Within PBE+D3(BJ), Al2NP (No. 160) is found to have a G_Hill of 50.25 GPa, a VRH Young's modulus of 131.8 GPa, an elastic modulus C11 of 178.1 GPa, an elastic modulus C12 of 83.12 GPa, an elastic modulus C13 of 63.30 GPa and an elastic modulus C33 of 284.7 GPa.
Within GGA-PBE, MoWO6 (No. 85) (remark: doubtful) is found to have a direction-averaged hole mass mh (harmonic mean) of 3.084 mₑ.